crystal; space group; case; theory; remark; result
wurtzite-derived zinc titanium nitride; -; -; r2SCAN; without LO-TO splitting; highest zone-center phonon 770 cm⁻¹
YMg2In3; P4/mmm; spin-orbit: if heavy; r2SCAN with the coupling to phonons; -; Sommerfeld coefficient γ in r2SCAN, with any correction for spin-orbit coupling 8.07 mJ/(mol K²)
La2PdAl4Ge2; I4/mmm; -; r2SCAN; -; "plasma energy in r2SCAN 3.71 eV; resistivity at 300 K of a square wire 8 nm wide in r2SCAN 47.5 μΩ cm; phonon-limited resistivity at 77 K by Ziman's formula in r2SCAN 7.41 μΩ cm; Drude lifetime of the electrons at 300 K in r2SCAN 8.0 fs; rise of the phonon-limited resistivity with temperature at 300 K 0.359 % per K; ratio of the highest to the lowest resistivity by direction in r2SCAN 4.04"
Ba2NiReO6; Fm-3m; -; r2SCAN; -; volume 13.0 Å³ per atom
Ba4SnS5; I4/m; -; r2SCAN+rVV10; -; "density 4.43 g/cm³; energy above competing phases 63 meV/atom; cohesive energy 4.79 eV/atom"
Pd5SnSe2; I4/mmm; -; r2SCAN; -; phonon-limited resistivity at 300 K along the best direction in r2SCAN 34.45 μΩ cm
Ca2HgZnS4; I-4; -; HSE06; -; theoretical band gap 3.13 eV
ZrNb5C4; C2/m; (001) surface; r2SCAN; -; work function 3.24 eV
Ba2W3O10; C2/m; (001) surface; r2SCAN; -; surface energy 0.67 J/m²
TiWCu; P4/nmm; -; revTPSS; -; formation energy -0.12 eV per atom
orthorhombic calcium hafnium oxide; Pnma; -; r2SCANh; -; volume 12.7 Å³ per atom
Ti3In2; P4/m; -; r2SCAN, from the Fermi surface; -; mean plasma frequency 1.56 eV